Relaxed structures from a DFT study of CoH(PF3)4 adsorbed on Co/Si-terminated CoSi(100) precovered with 20.5 Co per nm²

They can include metastable forms and reference structures, such as a clean host or a free molecule. Learned potentials proposed many of the starting structures, and made any amorphous part.

A slab (Co97F12HP4Si64, net moment 54.4 μB), relaxed in rev-vdW-DF2 with the first 64 atoms held:
178
Lattice="12.4992 0 0 0 12.4992 0 0 0 30" pbc="T T F"
Co 0 2.219 6
Co 6.25 2.219 6
Co 3.125 5.344 6
Co 9.374 5.344 6
Co 0 8.469 6
Co 6.25 8.469 6
Co 3.125 11.594 6
Co 9.374 11.594 6
Si 0.983 0 6.055
Si 7.232 0 6.055
Si 4.107 3.125 6.055
Si 10.357 3.125 6.055
Si 0.983 6.25 6.055
Si 7.232 6.25 6.055
Si 4.107 9.374 6.055
Si 10.357 9.374 6.055
Si 4.687 0.58 6.874
Si 10.937 0.58 6.874
Co 2.468 1.562 6.929
Co 8.718 1.562 6.929
Si 1.562 3.704 6.874
Si 7.812 3.704 6.874
Co 5.593 4.687 6.929
Co 11.842 4.687 6.929
Si 4.687 6.829 6.874
Si 10.937 6.829 6.874
Co 2.468 7.812 6.929
Co 8.718 7.812 6.929
Si 1.562 9.954 6.874
Si 7.812 9.954 6.874
Co 5.593 10.937 6.929
Co 11.842 10.937 6.929
Co 4.687 2.468 8.21
Co 10.937 2.468 8.21
Co 1.562 5.593 8.21
Co 7.812 5.593 8.21
Co 4.687 8.718 8.21
Co 10.937 8.718 8.21
Co 1.562 11.842 8.21
Co 7.812 11.842 8.21
Si 0.58 1.562 8.264
Si 6.829 1.562 8.264
Si 3.704 4.687 8.264
Si 9.954 4.687 8.264
Si 0.58 7.812 8.264
Si 6.829 7.812 8.264
Si 3.704 10.937 8.264
Si 9.954 10.937 8.264
Co 5.344 0 9.139
Co 11.594 0 9.139
Si 3.125 0.983 9.084
Si 9.374 0.983 9.084
Co 2.219 3.125 9.139
Co 8.469 3.125 9.139
Si 0 4.107 9.084
Si 6.25 4.107 9.084
Co 5.344 6.25 9.139
Co 11.594 6.25 9.139
Si 3.125 7.232 9.084
Si 9.374 7.232 9.084
Co 2.219 9.374 9.139
Co 8.469 9.374 9.139
Si 0 10.357 9.084
Si 6.25 10.357 9.084
Co 0.005 2.215 10.423
Co 6.25 2.214 10.426
Co 3.128 5.338 10.424
Co 9.378 5.34 10.424
Co 0.004 8.465 10.423
Co 6.255 8.465 10.423
Co 3.129 11.591 10.424
Co 9.379 11.59 10.424
Si 0.992 0.001 10.476
Si 7.238 -0.001 10.473
Si 4.112 3.119 10.478
Si 10.364 3.123 10.473
Si 0.989 6.249 10.472
Si 7.239 6.249 10.474
Si 4.115 9.374 10.472
Si 10.364 9.374 10.473
Si 4.671 0.573 11.306
Si 10.928 0.573 11.296
Co 8.728 1.557 11.345
Si 1.553 3.697 11.298
Si 7.801 3.698 11.295
Co 5.603 4.68 11.345
Co 11.853 4.68 11.347
Si 4.677 6.822 11.294
Si 10.926 6.823 11.295
Co 2.479 7.808 11.344
Co 8.729 7.807 11.345
Si 1.553 9.949 11.296
Si 7.804 9.948 11.295
Co 5.605 10.933 11.346
Co 11.855 10.932 11.346
Co 2.482 1.556 11.356
Co 4.697 2.458 12.621
Co 10.962 2.463 12.607
Co 1.582 5.593 12.605
Co 7.832 5.589 12.609
Co 4.71 8.712 12.604
Co 10.96 8.715 12.607
Co 1.59 11.84 12.609
Co 7.837 11.839 12.606
Si 0.607 1.514 12.706
Si 6.849 1.51 12.702
Si 3.726 4.635 12.7
Si 9.977 4.636 12.706
Si 0.604 7.764 12.704
Si 6.855 7.763 12.707
Si 3.731 10.889 12.698
Si 9.982 10.888 12.706
Co 5.285 0.009 13.516
Co 11.544 0.009 13.505
Co 2.165 3.126 13.498
Co 8.41 3.128 13.501
Co 5.289 6.252 13.499
Co 11.535 6.254 13.498
Co 2.168 9.379 13.502
Co 8.416 9.379 13.503
Si 3.135 1.037 13.64
Si 9.403 1.024 13.563
Si 0.035 4.143 13.564
Si 6.277 4.146 13.557
Si 3.154 7.269 13.56
Si 9.404 7.274 13.562
Si 0.035 10.401 13.561
Si 6.281 10.398 13.555
Co 0.086 2.226 14.82
Co 6.31 2.225 14.799
Co 3.204 5.345 14.804
Co 9.443 5.356 14.808
Co 0.081 8.485 14.81
Co 6.333 8.484 14.815
Co 3.222 11.576 14.806
Co 9.459 11.606 14.81
Co 4.022 3.029 15.016
Co 10.316 3.055 14.981
Co 0.935 6.188 14.978
Co 7.172 6.184 15
Co 4.067 9.289 14.984
Co 10.316 9.318 14.992
Co 7.194 12.425 14.988
Co 0.967 12.46 14.984
Co 8.592 1.625 15.624
Co 5.47 4.717 15.616
Co 11.71 4.763 15.61
Co 2.361 7.853 15.632
Co 8.61 7.861 15.629
Co 5.503 10.956 15.623
Co 11.749 11.008 15.619
Co 4.707 0.755 15.721
Co 10.941 0.789 15.698
Co 1.575 3.899 15.692
Co 7.816 3.903 15.697
Co 4.707 7.016 15.703
Co 10.946 7.041 15.7
Co 1.583 10.147 15.698
Co 7.841 10.15 15.711
Co 2.355 1.589 15.826
H 2.265 1.465 17.701
F 5.212 1.097 18.145
F 1.143 4.225 18.215
F 2.401 10.938 18.253
F 11.916 2.601 18.488
F 4.672 3.39 18.522
F 0.17 11.694 18.601
P 4.263 1.974 19.088
P 0.83 2.936 19.108
P 1.625 11.995 19.145
Co 2.27 1.464 19.327
F 5.221 1.98 20.347
F 0.31 3.719 20.38
F 1.53 11.108 20.453
P 2.3 1.487 21.421
F 3.237 0.486 22.19
F 0.965 1.203 22.205
F 2.723 2.811 22.16

A slab (Co97F12HP4Si64, net moment 54.7 μB), relaxed in rev-vdW-DF2 with the first 64 atoms held:
178
Lattice="12.4992 0 0 0 12.4992 0 0 0 30" pbc="T T F"
Co 0 2.219 6
Co 6.25 2.219 6
Co 3.125 5.344 6
Co 9.374 5.344 6
Co 0 8.469 6
Co 6.25 8.469 6
Co 3.125 11.594 6
Co 9.374 11.594 6
Si 0.983 0 6.055
Si 7.232 0 6.055
Si 4.107 3.125 6.055
Si 10.357 3.125 6.055
Si 0.983 6.25 6.055
Si 7.232 6.25 6.055
Si 4.107 9.374 6.055
Si 10.357 9.374 6.055
Si 4.687 0.58 6.874
Si 10.937 0.58 6.874
Co 2.468 1.562 6.929
Co 8.718 1.562 6.929
Si 1.562 3.704 6.874
Si 7.812 3.704 6.874
Co 5.593 4.687 6.929
Co 11.842 4.687 6.929
Si 4.687 6.829 6.874
Si 10.937 6.829 6.874
Co 2.468 7.812 6.929
Co 8.718 7.812 6.929
Si 1.562 9.954 6.874
Si 7.812 9.954 6.874
Co 5.593 10.937 6.929
Co 11.842 10.937 6.929
Co 4.687 2.468 8.21
Co 10.937 2.468 8.21
Co 1.562 5.593 8.21
Co 7.812 5.593 8.21
Co 4.687 8.718 8.21
Co 10.937 8.718 8.21
Co 1.562 11.842 8.21
Co 7.812 11.842 8.21
Si 0.58 1.562 8.264
Si 6.829 1.562 8.264
Si 3.704 4.687 8.264
Si 9.954 4.687 8.264
Si 0.58 7.812 8.264
Si 6.829 7.812 8.264
Si 3.704 10.937 8.264
Si 9.954 10.937 8.264
Co 5.344 0 9.139
Co 11.594 0 9.139
Si 3.125 0.983 9.084
Si 9.374 0.983 9.084
Co 2.219 3.125 9.139
Co 8.469 3.125 9.139
Si 0 4.107 9.084
Si 6.25 4.107 9.084
Co 5.344 6.25 9.139
Co 11.594 6.25 9.139
Si 3.125 7.232 9.084
Si 9.374 7.232 9.084
Co 2.219 9.374 9.139
Co 8.469 9.374 9.139
Si 0 10.357 9.084
Si 6.25 10.357 9.084
Co 0.004 2.216 10.424
Co 6.254 2.214 10.423
Co 3.129 5.34 10.424
Co 9.378 5.34 10.424
Co 0.005 8.465 10.424
Co 6.253 8.466 10.424
Co 3.132 11.592 10.426
Co 9.379 11.589 10.422
Si 0.991 0 10.473
Si 4.115 3.124 10.472
Si 10.364 3.124 10.474
Si 0.99 6.249 10.473
Si 7.239 6.247 10.475
Si 4.115 9.377 10.476
Si 10.364 9.373 10.473
Si 7.239 12.498 10.472
Si 4.678 0.573 11.303
Si 10.927 0.573 11.295
Co 2.479 1.559 11.348
Co 8.729 1.555 11.346
Si 1.551 3.699 11.296
Si 7.801 3.696 11.297
Co 5.604 4.681 11.348
Co 11.852 4.683 11.346
Si 4.678 6.823 11.297
Si 10.927 6.823 11.296
Co 2.48 7.807 11.345
Co 8.728 7.805 11.345
Si 1.555 9.949 11.296
Si 7.801 9.946 11.295
Co 11.855 10.931 11.343
Co 5.6 10.937 11.354
Co 4.711 2.464 12.606
Co 10.959 2.464 12.608
Co 1.583 5.591 12.607
Co 7.833 5.585 12.61
Co 4.71 8.715 12.608
Co 10.96 8.714 12.607
Co 1.588 11.839 12.607
Co 7.837 11.835 12.603
Si 0.605 1.514 12.707
Si 6.852 1.509 12.705
Si 3.728 4.638 12.703
Si 9.978 4.637 12.709
Si 0.605 7.763 12.706
Si 6.854 7.761 12.706
Si 3.731 10.894 12.724
Si 9.981 10.886 12.702
Co 5.285 0.02 13.532
Co 11.539 0.003 13.499
Co 2.161 3.134 13.502
Co 8.413 3.121 13.501
Co 5.29 6.251 13.504
Co 11.54 6.255 13.504
Co 2.165 9.377 13.499
Co 8.416 9.378 13.502
Si 3.155 1.032 13.567
Si 9.406 1.022 13.566
Si 6.278 4.144 13.575
Si 0.027 4.15 13.564
Si 3.156 7.274 13.564
Si 9.404 7.273 13.562
Si 0.031 10.397 13.559
Si 6.278 10.402 13.567
Co 0.081 2.235 14.814
Co 6.319 2.212 14.814
Co 3.204 5.353 14.808
Co 9.456 5.361 14.814
Co 0.08 8.484 14.813
Co 6.331 8.481 14.81
Co 3.219 11.637 14.833
Co 9.461 11.604 14.809
Co 4.071 3.052 14.973
Co 10.311 3.06 14.991
Co 0.939 6.186 14.992
Co 7.184 6.184 14.993
Co 4.065 9.323 14.984
Co 10.312 9.309 14.992
Co 0.939 12.439 14.978
Co 7.203 12.429 14.97
Co 2.364 1.62 15.633
Co 8.608 1.615 15.635
Co 11.731 4.742 15.633
Co 5.472 4.75 15.638
Co 2.36 7.872 15.629
Co 8.611 7.858 15.631
Co 5.482 11.011 15.626
Co 11.74 10.989 15.628
Co 10.958 0.78 15.7
Co 1.573 3.91 15.705
Co 7.83 3.904 15.686
Co 4.695 7.042 15.7
Co 10.957 7.031 15.709
Co 7.831 10.15 15.697
Co 1.585 10.16 15.69
Co 4.698 0.803 15.83
H 4.77 0.956 17.732
F 5.57 3.899 18.267
F 1.784 0.433 18.363
F 7.795 0.892 18.383
F 3.081 10.93 18.405
F 3.212 3.659 18.528
F 6.813 11.218 18.476
P 4.54 3.048 19.128
P 3.035 12.335 19.125
P 6.636 0.14 19.155
Co 4.75 0.991 19.337
F 4.598 3.949 20.43
F 2.266 11.864 20.428
F 7.458 12.324 20.472
P 4.733 0.992 21.43
F 3.485 1.584 22.181
F 5.859 1.771 22.203
F 4.835 12.12 22.193

A slab (Co97F12HP4Si64, net moment 53.5 μB), relaxed in rev-vdW-DF2 with the first 64 atoms held:
178
Lattice="12.4992 0 0 0 12.4992 0 0 0 30" pbc="T T F"
Co 0 2.219 6
Co 6.25 2.219 6
Co 3.125 5.344 6
Co 9.374 5.344 6
Co 0 8.469 6
Co 6.25 8.469 6
Co 3.125 11.594 6
Co 9.374 11.594 6
Si 0.983 0 6.055
Si 7.232 0 6.055
Si 4.107 3.125 6.055
Si 10.357 3.125 6.055
Si 0.983 6.25 6.055
Si 7.232 6.25 6.055
Si 4.107 9.374 6.055
Si 10.357 9.374 6.055
Si 4.687 0.58 6.874
Si 10.937 0.58 6.874
Co 2.468 1.562 6.929
Co 8.718 1.562 6.929
Si 1.562 3.704 6.874
Si 7.812 3.704 6.874
Co 5.593 4.687 6.929
Co 11.842 4.687 6.929
Si 4.687 6.829 6.874
Si 10.937 6.829 6.874
Co 2.468 7.812 6.929
Co 8.718 7.812 6.929
Si 1.562 9.954 6.874
Si 7.812 9.954 6.874
Co 5.593 10.937 6.929
Co 11.842 10.937 6.929
Co 4.687 2.468 8.21
Co 10.937 2.468 8.21
Co 1.562 5.593 8.21
Co 7.812 5.593 8.21
Co 4.687 8.718 8.21
Co 10.937 8.718 8.21
Co 1.562 11.842 8.21
Co 7.812 11.842 8.21
Si 0.58 1.562 8.264
Si 6.829 1.562 8.264
Si 3.704 4.687 8.264
Si 9.954 4.687 8.264
Si 0.58 7.812 8.264
Si 6.829 7.812 8.264
Si 3.704 10.937 8.264
Si 9.954 10.937 8.264
Co 5.344 0 9.139
Co 11.594 0 9.139
Si 3.125 0.983 9.084
Si 9.374 0.983 9.084
Co 2.219 3.125 9.139
Co 8.469 3.125 9.139
Si 0 4.107 9.084
Si 6.25 4.107 9.084
Co 5.344 6.25 9.139
Co 11.594 6.25 9.139
Si 3.125 7.232 9.084
Si 9.374 7.232 9.084
Co 2.219 9.374 9.139
Co 8.469 9.374 9.139
Si 0 10.357 9.084
Si 6.25 10.357 9.084
Co 6.255 2.215 10.421
Co 12.496 2.211 10.429
Co 3.127 5.338 10.424
Co 9.376 5.337 10.42
Co 0.008 8.465 10.422
Co 6.253 8.467 10.423
Co 3.132 11.593 10.426
Co 9.38 11.59 10.422
Si 0.989 0 10.475
Si 7.244 0.003 10.475
Si 4.115 3.123 10.473
Si 10.36 3.112 10.484
Si 0.989 6.247 10.473
Si 7.238 6.25 10.47
Si 4.115 9.378 10.475
Si 10.367 9.371 10.467
Si 4.681 0.574 11.301
Si 10.916 0.571 11.314
Co 2.476 1.557 11.349
Si 1.55 3.697 11.293
Si 7.8 3.699 11.294
Co 5.602 4.682 11.349
Co 11.852 4.674 11.343
Si 4.675 6.825 11.294
Si 10.925 6.818 11.29
Co 2.48 7.806 11.344
Co 8.727 7.809 11.343
Si 1.558 9.948 11.295
Si 7.801 9.95 11.296
Co 11.86 10.931 11.345
Co 8.736 1.556 11.359
Co 5.603 10.938 11.35
Co 10.93 2.445 12.641
Co 4.717 2.463 12.606
Co 1.577 5.587 12.61
Co 7.827 5.601 12.603
Co 4.709 8.72 12.609
Co 10.961 8.704 12.595
Co 1.594 11.838 12.609
Co 7.844 11.843 12.607
Si 0.592 1.505 12.709
Si 6.867 1.516 12.697
Si 3.724 4.635 12.705
Si 9.972 4.631 12.684
Si 0.605 7.757 12.704
Si 6.85 7.767 12.701
Si 3.739 10.894 12.72
Si 9.98 10.883 12.672
Co 5.312 0.025 13.528
Co 2.15 3.125 13.498
Co 8.416 3.134 13.478
Si 0.022 4.134 13.548
Co 11.533 6.242 13.492
Co 5.279 6.26 13.496
Co 2.168 9.375 13.499
Co 8.418 9.38 13.504
Co 11.531 12.497 13.519
Si 3.158 1.03 13.558
Si 6.29 4.151 13.572
Si 3.153 7.273 13.559
Si 9.4 7.263 13.555
Si 0.035 10.393 13.552
Si 6.295 10.409 13.557
Si 9.359 1.049 13.729
Co 0.015 2.216 14.801
Co 6.343 2.222 14.797
Co 9.436 5.322 14.782
Co 3.176 5.353 14.803
Co 0.088 8.479 14.812
Co 6.326 8.487 14.804
Co 9.483 11.512 14.771
Co 3.219 11.632 14.819
Co 7.287 0.022 15.001
Co 4.079 3.052 14.962
Co 0.895 6.18 15.013
Co 7.179 6.175 14.971
Co 4.063 9.345 14.996
Co 10.332 9.252 14.966
Co 0.934 12.429 14.99
Co 10.171 2.975 15.086
Co 2.334 1.637 15.609
Co 11.688 4.676 15.589
Co 5.423 4.792 15.607
Co 8.599 7.849 15.615
Co 2.36 7.854 15.621
Co 5.532 11.03 15.597
Co 11.747 10.958 15.608
Co 10.898 0.737 15.727
Co 4.694 0.799 15.729
Co 1.545 3.901 15.68
Co 7.816 3.87 15.693
Co 10.954 6.99 15.69
Co 4.679 7.063 15.691
Co 1.604 10.148 15.699
Co 7.827 10.153 15.71
Co 8.557 1.553 16.178
H 9.714 0.788 17.054
F 7.409 3.793 17.805
F 6.109 1.594 17.922
F 8.323 10.623 18.071
F 0.06 1.512 18.306
P 7.569 2.189 18.255
F 11.365 3.588 18.285
F 10.706 10.689 18.282
Co 9.365 1.097 18.737
P 9.448 11.509 18.803
P 11.205 2.116 18.862
F 7.008 2.661 19.718
F 9.325 10.779 20.201
F 11.742 2.444 20.317
P 9.01 1.259 20.799
F 7.72 0.633 21.436
F 9.006 2.653 21.515
F 10.072 0.55 21.72

A slab (Co97F12HP4Si64, net moment 54.7 μB), relaxed in rev-vdW-DF2 with the first 64 atoms held:
178
Lattice="12.4992 0 0 0 12.4992 0 0 0 30" pbc="T T F"
Co 0 2.219 6
Co 6.25 2.219 6
Co 3.125 5.344 6
Co 9.374 5.344 6
Co 0 8.469 6
Co 6.25 8.469 6
Co 3.125 11.594 6
Co 9.374 11.594 6
Si 0.983 0 6.055
Si 7.232 0 6.055
Si 4.107 3.125 6.055
Si 10.357 3.125 6.055
Si 0.983 6.25 6.055
Si 7.232 6.25 6.055
Si 4.107 9.374 6.055
Si 10.357 9.374 6.055
Si 4.687 0.58 6.874
Si 10.937 0.58 6.874
Co 2.468 1.562 6.929
Co 8.718 1.562 6.929
Si 1.562 3.704 6.874
Si 7.812 3.704 6.874
Co 5.593 4.687 6.929
Co 11.842 4.687 6.929
Si 4.687 6.829 6.874
Si 10.937 6.829 6.874
Co 2.468 7.812 6.929
Co 8.718 7.812 6.929
Si 1.562 9.954 6.874
Si 7.812 9.954 6.874
Co 5.593 10.937 6.929
Co 11.842 10.937 6.929
Co 4.687 2.468 8.21
Co 10.937 2.468 8.21
Co 1.562 5.593 8.21
Co 7.812 5.593 8.21
Co 4.687 8.718 8.21
Co 10.937 8.718 8.21
Co 1.562 11.842 8.21
Co 7.812 11.842 8.21
Si 0.58 1.562 8.264
Si 6.829 1.562 8.264
Si 3.704 4.687 8.264
Si 9.954 4.687 8.264
Si 0.58 7.812 8.264
Si 6.829 7.812 8.264
Si 3.704 10.937 8.264
Si 9.954 10.937 8.264
Co 5.344 0 9.139
Co 11.594 0 9.139
Si 3.125 0.983 9.084
Si 9.374 0.983 9.084
Co 2.219 3.125 9.139
Co 8.469 3.125 9.139
Si 0 4.107 9.084
Si 6.25 4.107 9.084
Co 5.344 6.25 9.139
Co 11.594 6.25 9.139
Si 3.125 7.232 9.084
Si 9.374 7.232 9.084
Co 2.219 9.374 9.139
Co 8.469 9.374 9.139
Si 0 10.357 9.084
Si 6.25 10.357 9.084
Co 0.005 2.214 10.423
Co 6.253 2.215 10.424
Co 3.128 5.34 10.424
Co 9.379 5.34 10.423
Co 0.004 8.466 10.424
Co 6.254 8.465 10.423
Co 3.129 11.589 10.422
Co 9.381 11.592 10.426
Si 0.99 -0.001 10.472
Si 7.24 -0.001 10.474
Si 4.114 3.124 10.474
Si 10.365 3.124 10.472
Si 0.989 6.248 10.475
Si 7.239 6.249 10.473
Si 4.114 9.373 10.472
Si 10.364 9.377 10.476
Si 4.677 0.573 11.295
Si 10.928 0.573 11.303
Co 2.479 1.556 11.347
Co 8.728 1.558 11.346
Si 1.551 3.697 11.297
Si 7.8 3.699 11.295
Co 5.602 4.682 11.346
Co 11.854 4.681 11.348
Si 4.676 6.822 11.296
Si 10.927 6.823 11.296
Co 2.478 7.806 11.346
Co 8.73 7.807 11.344
Si 1.551 9.947 11.296
Si 7.804 9.949 11.295
Co 5.605 10.931 11.343
Co 11.849 10.938 11.355
Co 4.709 2.463 12.608
Co 10.961 2.465 12.604
Co 1.583 5.586 12.61
Co 7.833 5.59 12.606
Co 4.709 8.713 12.607
Co 10.959 8.715 12.608
Co 1.587 11.835 12.603
Co 7.837 11.839 12.607
Si 0.603 1.51 12.705
Si 6.855 1.514 12.707
Si 3.728 4.637 12.708
Si 9.978 4.638 12.702
Si 0.604 7.762 12.707
Si 6.854 7.762 12.704
Si 3.731 10.885 12.7
Si 9.98 10.895 12.726
Co 5.29 0.002 13.498
Co 11.535 0.021 13.533
Co 2.162 3.123 13.502
Co 8.411 3.134 13.501
Co 5.29 6.255 13.505
Co 11.539 6.252 13.503
Co 2.165 9.38 13.504
Co 8.413 9.376 13.496
Si 3.155 1.023 13.57
Si 9.405 1.031 13.563
Si 0.028 4.146 13.575
Si 6.276 4.15 13.564
Si 3.154 7.274 13.563
Si 9.404 7.273 13.564
Si 0.029 10.403 13.566
Si 6.28 10.397 13.56
Co 0.066 2.215 14.812
Co 6.334 2.234 14.815
Co 3.204 5.361 14.813
Co 9.453 5.351 14.807
Co 0.079 8.484 14.811
Co 6.327 8.481 14.811
Co 3.21 11.6 14.807
Co 9.47 11.641 14.837
Co 4.063 3.06 14.99
Co 10.32 3.051 14.971
Co 0.932 6.185 14.994
Co 7.19 6.184 14.992
Co 4.062 9.308 14.992
Co 10.31 9.324 14.98
Co 0.955 12.429 14.97
Co 7.187 12.442 14.982
Co 2.354 1.623 15.635
Co 8.624 1.613 15.63
Co 5.479 4.743 15.634
Co 11.719 4.749 15.639
Co 2.359 7.86 15.632
Co 8.606 7.874 15.628
Co 5.487 10.989 15.628
Co 11.736 11.006 15.627
Co 4.707 0.78 15.697
Co 1.573 3.911 15.687
Co 7.822 3.908 15.703
Co 4.704 7.03 15.71
Co 10.943 7.042 15.699
Co 1.579 10.15 15.704
Co 7.831 10.163 15.682
Co 10.966 0.792 15.836
H 11.2 0.813 17.729
F 1.713 1.277 18.307
F 11.514 3.861 18.307
F 10.209 10.478 18.429
F 8.435 12.074 18.404
F 9.226 3.214 18.522
F 1.138 11.468 18.487
P 0.717 0.353 19.13
P 10.633 2.836 19.137
P 9.806 11.826 19.148
Co 11.21 0.849 19.336
F 1.607 0.238 20.434
F 10.511 3.717 20.449
F 9.203 11.179 20.462
P 11.213 0.854 21.429
F 9.878 1.18 22.193
F 12.164 1.847 22.191
F 11.6 12.033 22.191
